Simulation summary

Compound; Symmetry; Method; Mean bond length at the Ga site for 5-fold coordination [Å]
LaIn2Ga4; Cmm2; PBEsol; 2.772